Calculated properties

Crystal, System, Theory, Remark, "Core-level O 1s binding energy (from the vacuum level of the adsorbate-free surface, calibrated to one measured line) [eV]", Core-level O 1s binding-energy shift (relative to the substrate's own line) [eV]
α-cristobalite SiO2(101) with 2.4 OSiMe3 and 2.4 OH per nm², "O atom (in a molecule with no bond to the surface; bonded to H and C; donating an H bond to O) of intact adsorbed HCOOH, coverage 0.61 per nm²", PBEsol ΔSCF on r2SCAN+rVV10 geometries, "its lab check passed, but had no case like this; one of several forms of this termination; at best metastable, as a reacted form is lower", 538.83, 1.61